- 4H-SiC, boron–nitrogen complex (B_Si–N_C), 4H structure, charge state 0, at the silicon site coordinated by 4 C at 1.89 to 1.90 Å and the carbon site coordinated by 4 Si at 1.88 to 1.90 Å: r²SCAN (remark: such values missed their lab check; the frozen core may make Si's shifts 10 to 20% too large) initial-state Si 2p binding-energy shift from the perfect crystal (mean over 3 atoms 2.4 Å from the defect's centre) 0.35 eV, initial-state Si 2p binding-energy shift from the perfect crystal (mean over 2 atoms 3.1 Å from the defect's centre) -0.02 eV, initial-state Si 2p binding-energy shift from the perfect crystal (mean over 3 atoms 3.8 Å from the defect's centre) -0.02 eV
- gas-phase reaction [Be(NEt2)2]2 → 2 Be(NEt2)2: a collision-limit estimate on PBE0-D3(BJ) (remark: not checked against measurements) log10 of an upper bound on the high-pressure rate constant in s⁻¹ (200 °C) -0.3, log10 of an upper bound on the high-pressure rate constant in s⁻¹ (300 °C) 3.6, log10 of an upper bound on the high-pressure rate constant in s⁻¹ (400 °C) 6.4
- wurtzite AlN(0001) slab between two MoSi2(110) contacts held at equal potential, 8 cation planes thick, tetragonal MoSi2 strained to fit the film, abrupt single-domain model: LDA on r2SCAN+rVV10 geometries (remark: the same calculation in HSE06 missed its lab check; an electrode reconstructed) electron barrier (interface that the polarization points away from) 2.40 eV, electron barrier (interface that the polarization points toward) 2.34 eV, hole barrier (interface that the polarization points away from) 1.92 eV, hole barrier (interface that the polarization points toward) 1.98 eV
- rhombohedral TiBaO3 (space group R3m, No. 160), aluminum at the barium position (Al_Ba), μi = μi(pure element) for every species: HSE06 (remark: not checked against measurements) formation energy with Fermi level in mid gap 1.79 eV, most stable charge with Fermi level in mid gap 1 e, formation energy with Fermi level at valence band top (charge +1) -0.35 eV
- amorphous oxide with a metal composition of In:Ga:Zn = 4:1:1, O atom (bonded to 4 In; to 3 In without the defect; 3.07 Å from the defect) at an O vacancy holding two H (charge 0; as two H on metals; the missing O was bonded to 2 In, 1 Ga and 1 Zn; nearest metals Ga at 2.0 Å, In at 2.4 Å, Zn at 2.4 Å, In at 2.5 Å and In at 3.2 Å): LAK on r2SCAN geometries (remark: such values missed their lab check; a learned potential made the glass) quadrupole coupling C_Q of ¹⁷O 4.93 MHz
- amorphous SiO2 with 4.1 Si-CH3 per nm², Cl atom (bonded to Si of the surface) of reacted HfCl4 (split into Cl3Hf (on O) and Cl (on Si)), coverage 0.69 per nm²: HSE06 ΔSCF on r2SCAN+rVV10 geometries (remark: its lab check passed, but had no case like this; one small patch, and a learned potential made the glass; other products may be lower) core-level Cl 2p3/2 binding energy (from the vacuum level of the adsorbate-free surface, calibrated to one measured line) 204.69 eV
- gas-phase dissociative electron attachment e⁻ + MoO2(NMe2) → MoO(NMe2)⁻ + O: r2SCAN-D4//ωB97X-D3(BJ) (remark: not checked against measurements) thermochemical threshold energy at 0 K 6.24 eV
- single titanium atom substituted into the palladium lattice 1.9 Å beneath the (100) face: rev-vdW-DF2 (remark: this method missed its lab check on pure metals) substitution energy (Ti taken from solid Ti, Pd returned to solid Pd) -3.54 eV, segregation energy (from the like site 3.9 Å deep, negative if this site is favored) -0.18 eV
- ligand-exchange intermediate for TaF5(g) + BCl3(g) → TaClF4(g) + BCl2F(g), on the singlet surface, new bonds made with the old ones still present: ωB97M-V//ωB97X-D3(BJ) (remark: not checked against measurements) enthalpy at 298 K relative to the separated reactants -29.7 kJ/mol
- dissociation of adsorbed AlHCl2 into adsorbed AlCl2 and H on Ni(111): harmonic transition-state theory on optB88-vdW//rev-vdW-DF2 (remark: the same calculation in rev-vdW-DF2 missed its lab check on barriers; the saddle is mainly another motion than the bond's breaking) log10 of the forward rate constant in s⁻¹ (200 °C) 11.3, log10 of the forward rate constant in s⁻¹ (300 °C) 11.6, log10 of the forward rate constant in s⁻¹ (400 °C) 11.8, log10 of the backward rate constant in s⁻¹ (300 °C, per site at unit coverages) 4.8, log10 of the reaction probability per collision from the gas (300 °C) 0.0
- clean (0001) surface of ruthenium, C atom (in C9H10O3Ru; bonded to O, and to 3 Ru of the surface) of reacted tricarbonyl(2,3-dimethylbutadiene)ruthenium (split into C8H10O2Ru (on Ru) and CO (on Ru)), 0.99 nm⁻² coverage: PBEsol ΔSCF on r2SCAN+rVV10 geometries (remark: its lab check passed, but had no case like this; other products may be lower) core-level C 1s binding energy (from the Fermi level, calibrated to one measured line) 284.99 eV
- the reaction Al(CH3)3* → Al(CH3)2* + CH3* on Al/Sc-terminated Al3Sc(111): harmonic transition-state theory on RPBE//rev-vdW-DF2 log10 of the forward rate constant in s⁻¹ (200 °C) 8.8, log10 of the forward rate constant in s⁻¹ (300 °C) 9.4, log10 of the forward rate constant in s⁻¹ (400 °C) 9.8, log10 of the backward rate constant in s⁻¹ (300 °C, per site at unit coverages) 7.4, log10 of the reaction probability per collision from the gas (300 °C) -6.9
- low-density amorphous InGaZnO4 (5.24 g/cm³), O atom (neighbours Ga at 1.87 Å (which has 4 O), Ga at 1.94 Å (5 O), Zn at 1.99 Å (4 O)), defect-free, melt-quenched sample 2, broadened by 1 eV, energy scale aligned to the experimental peak of ZnO: r2SCAN with half a core hole (remark: not checked against measurements; a learned potential made the glass) peak cross-section of the O K-edge absorption (1st of 3 peaks) 0.83 Mb, peak cross-section of the O K-edge absorption (2nd of 3 peaks) 0.89 Mb, peak cross-section of the O K-edge absorption (3rd of 3 peaks) 1.13 Mb
- a-Si3N4 with 4.3 NH2/nm² and 4.3 NH/nm², RuO4 adsorbed on a full inhibitor layer of acetylacetone (enol) (bound by Hacac + NH2* → C5H7O2* + NH3; 3.4 per nm²), in-plane cell area 1.16 nm², pressure of the gas 10 Pa: transition-state theory on optB88-vdW//r2SCAN+rVV10 (remark: not checked against measurements; one patch of a glass that a learned potential made; the slab has a lower form; with estimated vibrations) log10 of the equilibrium fractional coverage by the intact molecule, ignoring reactions (250 °C) -6.9
- aqueous conversion of [TiO(SO4)(H2O)4] (distorted octahedral, singlet, ligand bound by 1 sulfuryl O) to [Ti(SO4)(OH)2(H2O)2] (octahedral, singlet, ligand bound by 2 sulfuryl O), balanced by liquid water; ligand, in any protonation state: sulfate: LC-ωPBE-D3(BJ)/SMD//B3LYP-D4 with no outer waters (remark: not checked against measurements) standard Gibbs energy change at 25 °C 0.1 kJ/mol
- reaction Mo(N(CH3)2)3N* + H* → Mo(N(CH3)2)2N* + HN(CH3)2* on Mo/N-terminated β-Mo2N(001): rev-vdW-DF2 (remark: this method missed its lab check) activation barrier from the separately adsorbed reactants 1.48 eV
- polar orthorhombic (Pca2_1) HfO2, Ta on 12.5% of cation sites, compensating cation vacancies on 3.12% of cation sites, unstressed, disorder represented by a single Hf27Ta4O64 quasirandom cell: r²SCAN (remark: not checked against measurements) lattice constant a 5.233 Å, lattice constant b 5.007 Å, lattice constant c 5.050 Å
- one Bi atom on free-standing monolayer h-BN with a four-atom hole (one N and its three neighbours): HSE06+rVV10 on r2SCAN+rVV10 geometries (remark: not checked against measurements; leaving the opening costs more) barrier to pass through the sheet from where it lands 0.14 eV
- clean Ru(0001) vs. amorphous HfO2 with 6.7 OH/nm², initial uptake of HfCl4 after the inhibitor bis(dimethylamino)dimethylsilane (100 Pa; a full layer wherever it stays), precursor gas at 10 Pa: transition-state theory on optB88-vdW//r2SCAN+rVV10 (no better than guessing on published processes) (remark: r2SCAN+rVV10 missed its lab check on sticking probabilities; first steps on ideal surfaces, not a film's selectivity; one patch of a glass that a learned potential made; the limits are for a further step that takes 1 s or no time; this approach missed its lab check on selectivity; uptake on HfO2 may be too high; uptake on Ru(0001) may be too high) lower limit of log10 of the uptake rate on Ru(0001) over that on HfO2 (150 °C) -5.0, lower limit of log10 of the uptake rate on Ru(0001) over that on HfO2 (250 °C) -7.3, lower limit of log10 of the uptake rate on Ru(0001) over that on HfO2 (350 °C) -8.3, upper limit of log10 of the uptake rate on Ru(0001) over that on HfO2 (150 °C) -1.0, upper limit of log10 of the uptake rate on Ru(0001) over that on HfO2 (250 °C) -1.7, upper limit of log10 of the uptake rate on Ru(0001) over that on HfO2 (350 °C) -1.6
- AlN, hafnium at the aluminum position (Hf_Al), +1 charge state, excluding phonon scattering by free carriers, isotropic average: PBEsol (partly with r2SCAN force constants) + T-matrix and Boltzmann transport (remark: the same calculation in r2SCAN missed its lab check on dopants that give free carriers; the defect's scattering is probably a little low) lattice thermal conductivity at 300 K (1e17 defects/cm³) 309 W/(m K), lattice thermal conductivity at 300 K (1e18 defects/cm³) 289 W/(m K), lattice thermal conductivity at 300 K (1e19 defects/cm³) 221 W/(m K), lattice thermal conductivity at 300 K (1e20 defects/cm³) 105 W/(m K), lattice thermal conductivity at 300 K (1e21 defects/cm³) 27.2 W/(m K)
- amorphous oxide with a metal composition of In:Ga:Zn = 4:2:3, O atom (bonded to 2 In and 1 Ga at 1.86 to 2.18 Å), no defects, quench #5: LAK on r2SCAN geometries (remark: such values missed their lab check; a learned potential made the glass; the sign means little, as η is near 1) quadrupole coupling C_Q of ¹⁷O 2.11 MHz
- amorphous In-Ga-Zn oxide (In:Ga:Zn = 3:1:1), In atom (neighbours O at 2.10, 2.18, 2.21 and 2.21 Å; nearest metal In at 3.06 Å; 1.88 Å from the defect) with the most spin in its sphere at an O vacancy holding one H (charge 0; as H on metal; the missing O was bonded to 3 In; nearest metals In at 1.9 Å, In at 2.1 Å, In at 2.5 Å, Zn at 2.6 Å and In at 3.6 Å): r²SCAN (remark: a learned potential made the glass; this form is never the stable one in HSE06) net s spin on the atom (in its PAW sphere) 0.084 electrons, net p spin on the atom (in its PAW sphere) 0.080 electrons, net d spin on the atom (in its PAW sphere) 0.005 electrons
- gas-phase reaction e + CrOF → CrO + F⁺ + 2e: PBE0-D3(BJ)//ωB97X-D3(BJ) (remark: not checked against measurements) thermochemical threshold energy at 0 K 22.86 eV
- the aqueous cleavage of the Si-Si bond of SiH2(OH)-SiH2CH3 (a cluster model of carbon-doped silicon) by F⁻, 3 further explicit waters, etchant at 1 mol/L, associative path: PBE0-D3(BJ)/SMD//B3LYP-D4 (remark: this method missed its lab check) Gibbs energy barrier at 25 °C (largest rise from the reactants or any minimum reached first) 86.4 kJ/mol, log10 of the Eyring rate per bond in s⁻¹ (25 °C, 1 mol/L of etchant) -2.4
- wurtzite-type Al0.75Sc0.25N with boron substituted on 2.08% of the cation sites, fully relaxed, single Al35Sc12BN48 SQS, single domain: LDA (remark: the same calculation in r2SCAN+rVV10 missed its lab check) piezoelectric constant d33 19.7 pm/V, piezoelectric constant d31 -7.2 pm/V, piezoelectric constant d15 -2.6 pm/V, piezoelectric constant d33,f of a clamped film (along c) 11.02 pm/V
- gas-phase dissociative ionization e⁻ + CH2C≡CH → CH2C⁺ + CH + 2 e⁻, parent molecule: propargyl radical: r2SCAN-D4//ωB97X-D3(BJ) (remark: not checked against measurements) thermochemical threshold energy at 0 K 18.36 eV
- amorphous HfO2 with 6.7 OH per nm², reaction HfCp2Me2 → Hf(C5H5)2Me* + Me* (HfCp2Me2 = bis(cyclopentadienyl)dimethylhafnium), 1.19 nm² cell, gas at 10 Pa: transition-state theory on optB88-vdW//r2SCAN+rVV10 (remark: r2SCAN+rVV10 missed its lab check on sticking probabilities; a lower path may exist; one patch of a glass that a learned potential made; the product can fall back, so it assumes a further step that takes 1 s; with estimated vibrations) log10 of the net rate per site in s⁻¹, ignoring competing reactions (150 °C) -5.6, log10 of the net rate per site in s⁻¹, ignoring competing reactions (250 °C) -6.1, log10 of the net rate per site in s⁻¹, ignoring competing reactions (350 °C) -7.7, log10 of the net rate per site in s⁻¹, ignoring competing reactions (450 °C) -8.8
- As on Ga's site near the interface of Al2O3 on As-terminated In0.5Ga0.5As(001), 8.4 Å into the In0.5Ga0.5As from interface 2, the lower As-terminated (001) face of In0.5Ga0.5As against Al2O3, at a site bonded to 4 As: HISS (remark: one site in one model; the same calculation in HSE06 missed its lab check) transition level above valence band of In0.5Ga0.5As (+2/+1) 0.34 eV, transition level above valence band of In0.5Ga0.5As (+1/0) 0.64 eV
- clean (100)-oriented TiN surface, reaction RuO4 → RuO3* + O* at a full inhibitor layer of trichloro(propyl)silane (bound by Si(nPr)Cl3 → SiC3H7Cl2* + Cl*; 1.7 per nm²), in-plane cell area 1.78 nm², pressure of the gas 10 Pa: transition-state theory on optB88-vdW//r2SCAN+rVV10 (remark: not checked against measurements; its electronic state is in doubt; with estimated vibrations) Arrhenius activation energy of the reaction from the adsorbed state (250 °C) 1.62 eV, log10 of the rate constant of the reaction from the adsorbed state in s⁻¹ (250 °C) -2.4, log10 of the forward rate per site in s⁻¹, ignoring the reverse reaction (250 °C) -2.4
- a-Al2O3 slab with 7.2 surface OH per nm², reaction nPrCOOH → C4H7O2* + H* (nPrCOOH = butanoic acid), in-plane cell area 1.11 nm², pressure of the gas 10 Pa: transition-state theory on r2SCAN+rVV10 (remark: this method missed its lab check on sticking probabilities; one patch of a glass that a learned potential made; other bonds change too; the product can fall back, so it assumes a further step that takes 1 s; the slab has a lower form) log10 of the net rate per site in s⁻¹, ignoring competing reactions (150 °C) 1.2, log10 of the net rate per site in s⁻¹, ignoring competing reactions (250 °C) 0.6, log10 of the net rate per site in s⁻¹, ignoring competing reactions (350 °C) -1.6, log10 of the net rate per site in s⁻¹, ignoring competing reactions (450 °C) -3.4
- SiH3SiH* on Si-terminated t-WSi2(112): rev-vdW-DF2 (remark: this method missed its lab check) formation energy (against SiH4(g) and H2(g)) -0.84 eV
- a shorted capacitor of polar (Pca21) Hf0.5Zr0.5O2 (001) between Mo(110) electrodes, 8 cation planes thick, ordered alloy, bcc Mo strained to fit the film, abrupt single-domain model, polarization counted from cubic fluorite, with 1/2 N added for each outermost cation at its top interface, at the bottom electrode: PBEsol with a finer k-mesh on r2SCAN+rVV10 geometries (remark: the same calculation in r2SCAN+rVV10 missed its lab check; includes any change in the interface's bonding) change in the electron barrier on polarization switching (pointing away from the electrode minus toward it) 0.13 eV